Simulation summary

1. AgAlCu, film, in (100) orientation,, about 8 Å thick, with Pt for the outermost Ag: GGA-PBE work function 4.47 eV
2. Na6BiSbO8 [P2]: MACE-MPA-0 (machine-learned potential) bulk modulus 61 GPa
3. SSeZr [R3m], 2D slab, 1 layer: r2SCAN+rVV10 (remark: doubtful) electron affinity 5.62 eV
4. vanadium diselenide (VSe2), Br on the Se site in a sheet, 7.14% Br: GGA-PBEsol (remark: doubtful) largest spin moment on one atom 1.507 μB
5. Ga3Al2P2As3 [Imm2], (100) surface, 8.0 Å film: LDA (remark: doubtful: it includes the strain energy of another functional's geometry) surface energy 0.93 J/m2
6. L10 FeNi [P4/mmm], neutral interstitial B atom, 32-atom cell, Fe-rich: r²SCAN (remark: doubtful: it includes the strain energy of another functional's geometry) formation energy 1.15 eV
7. GeSiO4 [Cmmm], (010) surface, 12.4 Å film: PBEsol+D3(BJ) ionization potential 7.85 eV
8. β-silicon nitride [P6_3/m], (0001) face, 7.3 Å film: HSE06@PBE ionization potential 6.70 eV
9. CdMg3SSeTe2 [Pmm2]: LDA volume 28.4 Å³/atom
10. CuGaI4 [C2/m], Si on the Ga site, 25% Si: GGA-PBE theoretical widest gap near the Fermi level 1.195 eV, theoretical gap between filled and empty levels 0.000 eV
11. WMoSe4 [P-6m2], Sb substituting for W, 1 in 4: r2SCAN+D3(BJ) net spin moment of the cell 1 μB, largest spin moment on one atom 0.238 μB
12. GeSSeSn [R3m]: HSE06@PBE theoretical band gap 0.46 eV
13. YGaPb [P-62m], (10-10) surface, 6.6 Å film: LDA (remark: doubtful) density of states within about 0.2 eV of the Fermi level 0.631 states/eV per atom
14. CdMgO4Zn2 [P3m1], neutral missing O atom (site 3 of 8), 48-atom cell: GGA-PBE mean outward shift of the defect site's first shell of neighbours -0.166 Å, largest shift of a host atom 0.324 Å
15. Ga3SbS4 [I4/mmm], (100) surface, 10.8 Å film: GGA-PBEsol (remark: doubtful) density of states within about 0.2 eV of the Fermi level 0.356 states/eV per atom
16. Cr2NCl [P3m1]: GGA-PBEsol (remark: doubtful) density of states within about 0.2 eV of the Fermi level 1.057 states/eV per atom, mean Fermi velocity 1.448 10⁵ m/s